| Formula | Space group | Functional | Result |
|---|---|---|---|
| LaCeCu2O2S2 | P4mm | r²SCAN | La 5d orbital occupancy per atom 1.3; barycentre of the filled part of the La 5d band referenced to the valence band edge E_v -5.22 eV; La 4f orbital occupancy per atom 0.2; barycentre of the filled part of the La 4f band referenced to the valence band edge E_v -4.21 eV; Ce 5d orbital occupancy per atom 1.3; barycentre of the filled part of the Ce 5d band referenced to the valence band edge E_v -5.22 eV |
| LaEu3V4O16 | C222 | r²SCAN | La 5d orbital occupancy per atom 1.1; barycentre of the filled part of the La 5d band referenced to the valence band edge E_v -2.65 eV; La 4f orbital occupancy per atom 0.2; barycentre of the filled part of the La 4f band referenced to the valence band edge E_v -1.70 eV; Eu 5d orbital occupancy per atom 1.1; barycentre of the filled part of the Eu 5d band referenced to the valence band edge E_v -2.70 eV |
| Rb8I3Br4 | C2/m | r2SCAN+rVV10 | Rb 4p orbital occupancy per atom 6.0; barycentre of the filled part of the Rb 4p band referenced to the valence band edge E_v -13.15 eV; I 5p orbital occupancy per atom 5.7; barycentre of the filled part of the I 5p band referenced to the valence band edge E_v -4.33 eV; Br 4p orbital occupancy per atom 5.8; barycentre of the filled part of the Br 4p band referenced to the valence band edge E_v -4.62 eV |
| K3NpPu3S8 | R-3m | r2SCAN+rVV10 | Pu 5f orbital occupancy per atom 5.3; barycentre of the filled part of the Pu 5f band referenced to the valence band edge E_v -0.71 eV; S 3p orbital occupancy per atom 4.6; barycentre of the filled part of the S 3p band referenced to the valence band edge E_v -2.85 eV |
| Ba2NbO4 | P21/c | r²SCAN | Ba 5p orbital occupancy per atom 5.9; barycentre of the filled part of the Ba 5p band referenced to the valence band edge E_v -13.48 eV; Nb 4d orbital occupancy per atom 2.9; barycentre of the filled part of the Nb 4d band referenced to the valence band edge E_v -5.24 eV; O 2p orbital occupancy per atom 5.0; barycentre of the filled part of the O 2p band referenced to the valence band edge E_v -4.55 eV |
| K6OBr3 | R-3c | r2SCAN+rVV10 | K 3p orbital occupancy per atom 5.9; barycentre of the filled part of the K 3p band referenced to the valence band edge E_v -15.46 eV; O 2p orbital occupancy per atom 5.4; barycentre of the filled part of the O 2p band referenced to the valence band edge E_v -1.78 eV; Br 4p orbital occupancy per atom 5.7; barycentre of the filled part of the Br 4p band referenced to the valence band edge E_v -4.99 eV |
| V3TeBr4Cl3 | P1 | r2SCAN+U+rVV10 | V 3d orbital occupancy per atom 3.5; barycentre of the filled part of the V 3d band referenced to the valence band edge E_v -1.89 eV; Te 5s orbital occupancy per atom 1.9; barycentre of the filled part of the Te 5s band referenced to the valence band edge E_v -10.07 eV; Te 5p orbital occupancy per atom 4.3; barycentre of the filled part of the Te 5p band referenced to the valence band edge E_v -1.33 eV |
| La6ReCl10 | P1 | r2SCAN+rVV10 | Cl 3p orbital occupancy per atom 5.4; barycentre of the filled part of the Cl 3p band referenced to the valence band edge E_v -5.57 eV |
| RaFeAsO | P4/nmm | r²SCAN | O 2p orbital occupancy per atom 5.3; oxygen 2p band centre (filled states only, Fermi level at zero) -1.09 eV |
| Ce6PuO12 | R-3 | r2SCAN+U | Ce 4f orbital occupancy per atom 1.0; cerium 4f band centre (filled states only, Fermi level at zero) -1.07 eV |
| Ca5Bi2As | Pnma | r2SCAN+rVV10 | As 4p orbital occupancy per atom 5.0; barycentre of the filled part of the As 4p band referenced to the valence band edge E_v -2.40 eV |
| cryolite-type Na3NiF6 | - | r2SCAN+U | Ni 3d orbital occupancy per atom 7.9; barycentre of the filled part of the Ni 3d band referenced to the valence band edge E_v -3.22 eV; F 2p orbital occupancy per atom 5.7; barycentre of the filled part of the F 2p band referenced to the valence band edge E_v -2.53 eV |